Compound & Space group & Method & Remark & Conduction-band effective mass [m_e] \\
\hline
AgC2N3 & Pnma & GGA-PBEsol & doubtful & 0.69 \\